First-principles data

Ga6AsSb5 (Pmm2) by PET-OMat-S (machine-learned potential) => lowest optical phonon frequency at Γ (imaginary shown as negative) 41.87 cm⁻¹
CdI2-type hafnium disulphide, [0001] axis strained uniaxially by +2% by vdW-DF-C09 => volume per atom 21.8 Å³ per atom
cubic Cl3 Cs1 Ga1 (Fm-3m) by r²SCAN+D3(BJ) => calculated minimum vertical band gap 2.655 eV
tetragonal Ag5 Al1 Zn4 (P4/mmm) by PBEsol => volume per atom 15.3 Å³ per atom
monoclinic Mo1 O6 Sr3 (P21/c), under 8 GPa pressure by DD-r²SCANH => calculated electronic band gap 4.47 eV
monoclinic C12H24MnN6O2S4 (P21/c), under 2 GPa pressure by MACE-MPA-0+D3(BJ) (machine-learned potential) => lowest optical phonon frequency at Γ (imaginary shown as negative) 26.79 cm⁻¹
cubic Cr4 In1 Mo1 (F-43m) by PBEsol => volume per atom 13.2 Å³ per atom
tetragonal Al2 Mn1 (P4/mmm) by SCAN => density of states within about 0.2 eV of the Fermi energy 0.421 states/eV per atom, average Fermi velocity 5.382 10⁵ m/s, spin polarization ratio near the Fermi energy -15.37 %, largest local magnetic moment (spin contribution) 2.181 μB